Simulation summary

Q: What does derived from r2SCAN and from AFQMC on cohesion (with the RPA's size correction) give for orthorhombic Li₂PO₂N (space group No. 36)?
A: The volume-normalised AFQMC cohesive energy is 0.518 eV/Å³.